Ta3Ru4Ge (Im-3m, No. 229) / DFT (PBEsol) / ρ_calc 14.12 g/cm^3 / decomposition energy ΔEd (compound minus competing phases) 131 meV atom⁻¹ / density of states at the Fermi level 1.19 per eV per atom
Mn2VO4 (Cm, No. 8) / r²SCAN+U / volume 11.2 Å³ per atom
Li6Mn4TeF12 (I-43m) / r²SCAN+U / net magnetization per magnetic atom after relaxation of the spin directions 0.00 Bohr magnetons
Hf3In2Ga (P63/mmc) / r2SCAN meta-GGA / E_form -0.18 eV atom⁻¹
Na2Ti3N4(01-14) slab (P-3m1, No. 164) / r2SCAN meta-GGA / E_surf 0.77 J m-2
SnMoN (P4/nmm, No. 129) / r²SCAN+rVV10 / ρ_calc 8.16 g/cm^3 / decomposition energy ΔEd (compound minus competing phases) 374 meV atom⁻¹ / cohesive energy of the solid 4.79 eV atom⁻¹ / density of states at the Fermi level 0.61 per eV per atom
MgBe3SiB3P3O18 (P-6c2, No. 188) / HSE06 hybrid DFT / E_form -2.56 eV atom⁻¹
LiGdHfO4 (I-4m2, No. 119) / r2SCAN meta-GGA / maximum local magnetic moment 6.80 Bohr magnetons / magnetisation μ0M 0.00 T / ferromagnetic stabilization energy relative to the lowest competing magnetic order -2 meV per magnetic atom
LaW2As5 (P4/mmm, No. 123) / r²SCAN+rVV10 / volume 19.0 Å³ per atom
HfFe (Cmcm), (111) surface / r2SCAN meta-GGA / E_vac − EF 4.09 eV
Ba3YInSb4 (P212121, No. 19) / HSE06 hybrid DFT / volume 38.8 Å³ per atom
Ti2NbMn4Al (P4/mmm, No. 123) / r2SCAN meta-GGA / shear modulus G 59 GPa / tensile modulus 122 GPa